Compound  System  Functional  Remark  Result
biaxially strained (−1.5%) clean Si(001)-(2×1)  reaction SiH4(g) → SiH3* + H* (dissociative adsorption) at the two atoms of one dimer (bare Si and bare Si), periodic surface cell, 2.29 nm²  transition-state theory on r2SCAN+rVV10  this method missed its lab check on barriers  log10 of the reaction rate per free site in s⁻¹ from the gas at 1 Torr and 400 °C 3.5; log10 of the reaction rate per free site in s⁻¹ from the gas at 1 Torr and 600 °C 3.5; log10 of the reaction rate per free site in s⁻¹ from the gas at 1 Torr and 800 °C 3.4; log10 of the reaction rate per free site in s⁻¹ from the gas at 1 Torr and 1000 °C 3.4; log10 k (s⁻¹) for barrier crossing from the adsorbed state, 400 °C 10.1; log10 k (s⁻¹) for barrier crossing from the adsorbed state, 600 °C 10.5
α-cristobalite SiO2(101) with 2.4 OSiMe3 and 2.4 OH per nm²  etch step (*O)Si(CH3)3 + H2O(g) → (*O)Si(CH3)2(OH) + CH4(g) (H2O replacing CH3), 1.63 nm² cell  transition-state theory on ωB97M-V//r2SCAN+rVV10  r2SCAN+rVV10 missed its lab check on barriers  log10 of the reaction rate per free site (s⁻¹) from the gas at 1 Torr and 250 °C -13.9; log10 of the reaction rate per free site (s⁻¹) from the gas at 1 Torr and 600 °C -7.5; log10 k (k in s⁻¹) at 25 °C, starting from the adsorbed state -26.4; log10 k (k in s⁻¹) at 250 °C, starting from the adsorbed state -9.7; log10 k (k in s⁻¹) at 600 °C, starting from the adsorbed state -0.8
Ge(100)-(2×1) with one OH and one H per dimer, all OH on the same side of the dimer row  reaction O-H* + GaMe3 → O-GaMe2* + CH4 (first ligand exchange), periodic surface cell, 1.28 nm²  transition-state theory on rev-vdW-DF2//r2SCAN+rVV10  r2SCAN+rVV10 missed its lab check on barriers  log10 of the reaction rate per free site in s⁻¹ from the gas at 1 Torr and 100 °C -0.2; log10 of the reaction rate per free site in s⁻¹ from the gas at 1 Torr and 200 °C -0.2; log10 of the reaction rate per free site in s⁻¹ from the gas at 1 Torr and 300 °C -0.2; log10 of the reaction rate per free site in s⁻¹ from the gas at 1 Torr and 400 °C -0.1; log10 k (s⁻¹) for barrier crossing from the adsorbed state, 100 °C 1.8; log10 k (s⁻¹) for barrier crossing from the adsorbed state, 200 °C 4.1
clean (001) surface of silicon with 2×1 periodicity  reaction AsH3(g) → AsH2* + H* (dissociative adsorption) at the two atoms of one dimer (bare Ge and bare Ge), periodic surface cell, 2.36 nm²  transition-state theory on rev-vdW-DF2//r2SCAN+rVV10  r2SCAN+rVV10 missed its lab check on barriers  log10 of the reaction rate per free site in s⁻¹ from the gas at 1 Torr and 400 °C 2.0; log10 of the reaction rate per free site in s⁻¹ from the gas at 1 Torr and 600 °C 2.1; log10 of the reaction rate per free site in s⁻¹ from the gas at 1 Torr and 800 °C 2.3; log10 of the reaction rate per free site in s⁻¹ from the gas at 1 Torr and 1000 °C 2.4